r²SCAN+rVV10 gives SnNiLa2S6 (space group No. 9) a formation energy of -1.51 eV/atom.
r²SCAN+rVV10 predicts that ZnCr2ZrSe6 (space group Imma) has a largest atomic moment of 2.90 μB, a magnetisation of 0.16 T and a lead of parallel spins over the best other order of -5 meV per magnetic atom.
r2SCAN predicts that VFeCuO5 (space group No. 62) has a largest atomic moment of 3.65 μB, a magnetisation of 0.00 T and a lead of parallel spins over the best other order of -98 meV per magnetic atom.
HSE06+D3 predicts that ScNbF7 (space group I4/mmm) has a formation energy of -3.56 eV/atom.
r2SCAN gives AgCs2I (space group No. 225) a shear modulus of 7 GPa and a Young's modulus of 16 GPa.
r2SCAN gives Si3B4 (space group No. 1) a formation energy of 0.03 eV/atom.
r2SCAN gives AlB2-type titanium diboride a density of 4.52 g/cm³, a cohesive energy of 6.80 eV/atom and a states at Fermi level of 0.124 per eV per atom. Measurements on it find a density of 4.5 g/cm³ (pore-free) and a cohesive energy of 445 kcal/mol (derived from formation enthalpy at 298 K).
r2SCAN gives TaHf2C (space group No. 12) (nonmagnetic calculation) a volume of 16.9 Å³/atom.
DD-r²SCANH with spin-orbit coupling predicts that LiCuIn2Te4 (space group I-4) has a theoretical band gap of 1.45 eV.
r2SCAN predicts that Mo2WN3 (space group No. 12) has a magnetic moment of 0.00 μB/atom.
r²SCAN+rVV10 gives Co2CuSe3 (space group No. 10) a density of 7.24 g/cm³, an energy above competing phases of 81 meV/atom, a cohesive energy of 3.95 eV/atom and a states at Fermi level of 0.24 per eV per atom.
r²SCAN+rVV10 predicts that AgMoAsS (space group No. 160) has a magnetic moment of 0.00 μB/atom.
r²SCAN+rVV10 predicts that Cu2CSe3 (space group No. 74) has a density of 5.45 g/cm³, an energy above competing phases of 325 meV/atom, a cohesive energy of 3.82 eV/atom and a states at Fermi level of 0.23 per eV per atom.
r2SCAN gives Mn3ZnS4 (space group No. 31) a formation energy of -1.07 eV/atom.
r2SCAN predicts that Fe5Si3 (space group No. 55) (remark: the magnetic order is undecided) has a largest atomic moment of 2.48 μB, a magnetisation of 0.00 T, a size of the spin polarisation at Fermi level of 0.00 % and a lead of parallel spins over the best other order of -2 meV per magnetic atom. Measurements on Fe5Si3 (D8_8 (Mn5Si3 type), P63/mcm) find an ordered moment of 1.55 μB (for Fe, 0 K, 6g site). Measurements on Fe5Si3 (P63/mcm) find a saturation magnetisation of 0.75 T.
r²SCAN+rVV10 predicts that TiAl2Mn5K3O16 (space group No. 2) has a formation energy of -2.48 eV/atom.